First-principles data

wurtzite boron nitride, +1.6% equibiaxial strain in (10$\bar{1}$0), other strain components zero
functional: PET-OMat-S (machine-learned potential)
E(ε) − E(0): 9.052 meV per atom
⟨σ$_{∥}$⟩ (tension positive): 14.69 GPa

3R-copper indium oxide, +1.5% biaxial strain parallel to (0001)
functional: r2SCAN
E(ε) − E(0): 3.836 meV per atom
⟨σ$_{∥}$⟩ (tension positive): 2.914 GPa

rock salt tantalum(IV) carbide (space group Fm$\bar{3}$m, No. 225), -3% equibiaxial strain in (001), other strain components zero
functional: PET-OMat-S (machine-learned potential)
E(ε) − E(0): 59.07 meV per atom
⟨σ$_{∥}$⟩ (tension positive): -30.30 GPa

CaGa$_{4}$O$_{7}$ (space group C2/c, No. 15), +2% equibiaxial strain in (001), other strain components zero
functional: GFN1-xTB (tight binding)
E(ε) − E(0): 5.749 meV per atom
⟨σ$_{∥}$⟩ (tension positive): 3.318 GPa

Li$_{3}$SrAlTe$_{4}$ (space group P$\bar{4}$3m, No. 215), +2% equibiaxial strain in (001), other strain components zero
functional: PET-OMat-S (machine-learned potential)
E(ε) − E(0): 5.133 meV per atom
⟨σ$_{∥}$⟩ (tension positive): 1.228 GPa

TiTaC$_{2}$ (space group R$\bar{3}$m, No. 166), +1.6% uniaxial deformation along [1$\bar{1}$00], cell otherwise fixed
functional: SevenNet-0 (machine-learned potential)
E(ε) − E(0): 3.639 meV per atom
σ$_{uniaxial}$ (tensile > 0): 6.646 GPa

ordered W$_{0.5}$Mo$_{0.5}$S$_{2}$, 2D sheet, isotropic in-plane strain of +0.5%
functional: SevenNet-l3i5 (machine-learned potential)
E(ε) − E(0): 0.752 meV per atom
mean in-plane stress (σ$_{xx}$ + σ$_{yy}$)/2 (negative in compression): 0.812 N/m

In$_{2}$GaAlO$_{6}$ (space group P$\bar{6}$m2, No. 187), +1.5% biaxial strain parallel to (11$\bar{2}$0)
functional: SevenNet-l3i5+D3(BJ) (machine-learned potential)
E(ε) − E(0): 4.215 meV per atom
⟨σ$_{∥}$⟩ (tension positive): 3.951 GPa

HfZr2TiO8 (space group C222), -3% biaxial strain in the (001) plane, other dimensions held
functional: LDA
E(ε) − E(0): 33.14 meV per atom
⟨σ$_{∥}$⟩ (tension positive): -13.80 GPa

TiV2 (space group Fd-3m), -1.5% uniaxial strain along [111]
functional: PET-OMat-S (machine-learned potential)
E(ε) − E(0): -0.078 meV per atom
σ$_{uniaxial}$ (tensile > 0): 0.001 GPa

Pb$_{6}$OTe$_{5}$ (space group C2/m, No. 12), -2.4% biaxial strain parallel to (001)
functional: GFN1-xTB (tight binding)
E(ε) − E(0): 16.91 meV per atom
⟨σ$_{∥}$⟩ (tension positive): -4.156 GPa

NbWSi$_{4}$ (space group P2$_{1}$/m, No. 11), +2.4% biaxial strain parallel to (001)
functional: MACE-MPA-0 (machine-learned potential)
E(ε) − E(0): 24.94 meV per atom
⟨σ$_{∥}$⟩ (tension positive): 11.17 GPa

antiperovskite Ca3SnO (space group Pm-3m), +1.5% biaxial strain in the (001) plane, other dimensions held
functional: optB86b-vdW
E(ε) − E(0): 4.031 meV per atom
⟨σ$_{∥}$⟩ (tension positive): 2.023 GPa

Fe$_{3}$P$_{2}$O$_{10}$ (space group C2/m, No. 12), +2% uniaxial deformation along [100], cell otherwise fixed
functional: MACE-MPA-0 (machine-learned potential)
E(ε) − E(0): 2.020 meV per atom
σ$_{uniaxial}$ (tensile > 0): 2.633 GPa

Ga5AlSb6 (space group Cm), +1.8% shear strain between [010] and [100]
functional: PET-OMat-S+D3(BJ) (machine-learned potential)
E(ε) − E(0): 0.703 meV per atom
shearing stress: 0.427 GPa

MnP-type platinum monogermanide, +2.25% biaxial strain parallel to (001)
functional: PET-OMat-S (machine-learned potential)
E(ε) − E(0): 9.743 meV per atom
⟨σ$_{∥}$⟩ (tension positive): 3.927 GPa